InTe (P63/mmc) by r2SCAN+D3(BJ) (remark: doubtful: it includes the strain energy of another functional's geometry) → ΔH_f -0.45 eV/atom; vs observed: InTe (I4/mcm): formation enthalpy -17.2 kcal/mol (298 K)
HfMgO3 (I4/mcm) by mBJ (remark: doubtful) → harmonic mean of the directional hole effective masses 1.188 m₀
ordered Ta0.25Nb0.75N (P3m1), at a pressure of 3 GPa by DFT-r2SCAN → density of states N(E) averaged over approximately E_F ± 0.2 eV 0.502 states/eV per atom
InGa4 (P4/nbm) by DFT-PBEsol → lattice parameter c 6.324 Å, mass density 6.505 g/cm^3, mean nearest-neighbor separation 2.692 Å
Pt2Si (P-62m) by DFT-PBEsol → cell length a 6.488 Å, lattice parameter c 3.547 Å, mass density 16.11 g/cm^3, mean nearest-neighbor separation 2.417 Å, d_min(Pt–first shell) 2.369 Å, largest Pt–ligand distance in the first coordination shell 2.839 Å; vs observed: a = 6.54, c = 3.606 Å (β, Fe2P type), density 16.271 g/cm³ (β, Fe2P type, X-ray density)
InSc3Y2N6 (P3m1) by revPBE → calculated band gap 0.48 eV
H2SO3 (P1) by r2SCAN+D3(BJ) (remark: doubtful) → harmonic mean of the directional hole effective masses 6.487 m₀
Mn2IrFe (Fm-3m), uniaxial [001] strain of +1% by MS2 → density of states N(E) averaged over approximately E_F ± 0.2 eV 0.599 states/eV per atom, average Fermi velocity 3.852 10⁵ m/s, spin polarization near the Fermi level 83.90 %, largest single-site spin moment (m_max) 3.248 μB
CuPt-ordered In0.5Ga0.5Sb (R3m), -2.4% isotropic strain within the (0001) plane by DFT-PBEsol → volume 30.5 Å³/atom
CuNa2F4 (P21/c) by DFT-PBEsol (remark: doubtful) → harmonic mean of the directional hole effective masses 7.090 m₀
In3Au (Pm-3n) by DFT-PBE → volume 24.8 Å³/atom
rock-salt NaH by PBE+D3(BJ) → ε(0) 8.7
AlB3N3P (Pmm2) by MACE-MPA-0 (machine-learned potential) (remark: doubtful: it includes the strain energy of another functional's geometry) → ΔH_f -0.33 eV/atom
Ti2VHfO8 (Pmm2) by DFT-PBE → magnetization M 0.08 μB per atom
ZnCd5Te6 (P31m), -2% biaxial strain in the (0001) plane by DFT-r2SCAN → calculated minimum vertical band gap 1.231 eV
ordered Cd0.2Mg0.8O (Cm) by DFT-PBEsol → volume 12.7 Å³/atom